Simulation summary

formula  space group  system  functional  remark  result
Na2NiH4  No. 139  neutral Li at an interstitial site (Li_i), 35-atom supercell  r²SCAN+rVV10  -  density of electronic states g(E) within roughly 0.4 eV on either side of the Fermi level 0.163 states/eV per atom
NbIrPb  No. 216  -  DFT-LDA  -  CBM effective mass 0.22 m₀
Ta3TiVC5  I4mm  neutral Ta vacancy (site 3 of 3), 50-atom cell  DFT (PBEsol)  -  density of electronic states g(E) within roughly 0.4 eV on either side of the Fermi level 0.327 states/eV per atom
Sc6Ag5Sn  No. 71  (001) surface plane, slab thickness = 14.4 Å  r2SCAN meta-GGA  -  average nearest-neighbour interatomic distance 2.895 Å; film thickness (nucleus to nucleus) 12.26 Å; shortest interatomic contact 2.819 Å
Mg6Rh2Pd  No. 164  Sn substituting for Mg (Sn_Mg) (next to 3 Mg, 1 Pd and 3 Rh), 1 of 24 replaced  r2SCAN meta-GGA  -  density of electronic states g(E) within roughly 0.4 eV on either side of the Fermi level 0.335 states/eV per atom
La3Cu2Sn2  No. 71  (100) surface plane, slab thickness = 8.8 Å  r²SCAN+D3(BJ)-ATM  -  work function φ 3.14 eV
La2Ni2GeSi  No. 99  Cu substituting for Si (Cu_Si), 1 of 4 replaced  r2SCAN meta-GGA  -  cell parameter a 4.221 Å; cell parameter along the c axis 6.937 Å; mean distance between the dopant and its 4 nearest neighbours 2.568 Å; relative change in volume per atom 0.267 %
YSc2Al  No. 99  (110) surface plane, slab thickness = 4.7 Å  HSE06 hybrid DFT  doubtful: it includes the strain energy of another functional's geometry  γ_surf 1.07 J m⁻²